DFT results

r2SCAN predicts that Ba4PBiO (space group No. 107) has a direction-averaged hole mass mh (harmonic mean) of 0.321 m₀.

rMS-RPBEl gives zinc incorporated on the scandium sublattice (Zn_Sc) in rock-salt ScSe (on 1 of 16 sublattice sites) (remark: doubtful: it includes the strain energy of another functional's geometry) an energy of substitution of 2.09 eV.

PBEsol predicts that carbon incorporated on the nitrogen sublattice (C_N) in AlBNP (space group No. 26) (on 1 of 8 sublattice sites) has an energy of substitution of 2.59 eV.

PBEsol predicts that Sr2Si2S5O (space group No. 139) has a density of states N(E) averaged over approximately EF ± 0.4 eV of 0.352 states/eV per atom.

HSE06 predicts that Ir4TiSc3 (space group No. 123) has a density of states N(E) averaged over approximately EF ± 0.2 eV of 0.289 states/eV per atom.

LDA predicts that a neutral Se vacancy (site 2 of 2) in CsAg3Se2 (space group C2/m) (36-atom cell, from the pure elements) (remark: doubtful: it includes the strain energy of another functional's geometry) has a formation energy E_f of 1.90 eV.

r2SCAN-L gives ZrMn2P2 (space group I4/mmm) a density of states N(E) averaged over approximately EF ± 0.2 eV of 0.783 states/eV per atom.

SevenNet-0 (machine-learned potential) gives Ge substituting for Sn in Pd5SnSe (space group P4/mmm) (1 in 4) an energy of substitution of 0.47 eV.

r2SCAN predicts that Y4MgTe5 (space group No. 87) has an atomic volume of 28.8 A^3/atom.

r2SCAN gives the (101) surface of BaRuPF (space group P4/nmm) (11.2 Å film) an electron work function of 3.57 eV.

PET-OMAD-S (machine-learned potential) gives arsenic incorporated on the tin sublattice (As_Sn) in SnHgCu2S4 (space group No. 121) (on 1 of 4 sublattice sites) an energy of substitution of 1.42 eV.

vdW-DF-cx gives a neutral Bi interstitial in Ge2BiGaTe5 (space group R3m) (36-atom cell, from the pure elements) (remark: doubtful: it includes the strain energy of another functional's geometry) a formation energy E_f of 0.15 eV.

r2SCANh predicts that a neutral mercury monovacancy (V_Hg) in RhHgF6 (space group No. 148) (supercell size: 32 atoms) has a calculated largest eigenvalue gap in the neighborhood of the Fermi level of 1.166 eV, a calculated electronic gap between occupied and empty levels of 0.086 eV, a net spin magnetic moment per cell of 6 Bohr magnetons and a largest atomic spin magnetic moment of 0.952 Bohr magnetons.

PBEsol predicts that a (001) film of CmAs (about 12 Å thick, with Sn for the outermost Cm) has a mean NN distance of 2.841 angstrom, a z_max − z_min of the atomic positions of 9.009 angstrom and a first-neighbor distance from a substitutional site to the film's host atoms of 2.763 angstrom.

WC gives the (010) surface plane of BiCuBaTe3 (space group No. 11) (slab thickness = 4.4 Å) (remark: doubtful: it includes the strain energy of another functional's geometry) a surface energy σ of 0.41 J m-2.

HISS predicts that the (110) surface of TiNbO4 (space group I41md) (9.4 Å film) has a calculated bandgap energy of 1.33 eV.

LDA predicts that NaAgGaAlO4 (space group I-4) has an atomic volume of 12.4 A^3/atom.

PBEsol predicts that Bi substituting for Pb in SrPb2Te3 (space group C2/m) (1 in 10) (remark: doubtful) has an energy of substitution of 1.02 eV.

HSE06 predicts that BiIrSr2O6 (space group No. 2) (remark: not the ground state) has a largest atomic spin magnetic moment of 1.039 Bohr magnetons.

HISS gives the (100) surface plane of β-ZrSi (space group No. 63) (slab thickness = 11.2 Å) (remark: doubtful: it includes the strain energy of another functional's geometry) a surface energy σ of 2.62 J m-2.

r2SCAN predicts that a (110) slab of IrW (~8 Å slab cut parallel to {100} of the cubic parent structure, with Co occupying the outermost Ir sites) has a net spin moment of 0.36 μB/atom.

r2SCAN gives a neutral aluminum monovacancy (V_Al) (site 1 of 3) in Al6ZnAg3 (space group No. 164) (supercell size: 40 atoms) an average outward displacement of the defect's nearest neighbors of -0.018 angstrom and a largest atomic shift in the host crystal of 0.072 angstrom.

r2SCAN predicts that a nanosheet of NiCo3O8 (space group No. 166) (2-layer-thick film) has a density of states N(E) averaged over approximately EF ± 0.2 eV of 0.502 states/eV per atom, a spin polarisation of the electronic states near the Fermi level of -98.84 % and a largest atomic spin magnetic moment of 0.740 Bohr magnetons.

LDA predicts that the (100) surface of Sc3SiN (space group P4/mbm) (12.1 Å film) has a calculated bandgap energy of 0.00 eV.